DFT results

Si(110) surface covered with adsorbed hydrogen, reaction Si3H8(g) + H* → Si2H5* + SiH4(g) (exchange with a surface group; the molecule's Si atom gives one of its own H atoms to the leaving group, and takes the surface's) at a surface Si atom, in-plane supercell area 1.25 nm² | HSE06-D3(BJ)//r²SCAN+rVV10 (remark: not checked against measurements) | adsorption energy before reaction (negative if bound): -0.49 eV | reaction energy (from the separated reactants to the separated products): -0.36 eV | reaction energy (from the separated reactants to the adsorbed products, before desorption): -0.59 eV | desorption energy of the gaseous product: 0.23 eV
SiO2(101) (α-cristobalite) with a trimethylsilyl (TMS) coverage of 2.4 nm⁻², bound through O, and an OH coverage of 2.4 nm⁻², etch step (*O)Si(CH3)3 + FNO(g) → (*O)SiF(CH3)2 + CH3(NO)(g) (FNO replacing CH3), 1.63 nm² slab cell | r²SCAN+rVV10 (remark: not checked against measurements) | adsorption energy before reaction (negative if bound): -0.13 eV | reaction energy (from the separated reactants to the separated products): -1.88 eV | reaction energy (from the separated reactants to the separated products, at the best site found): -2.11 eV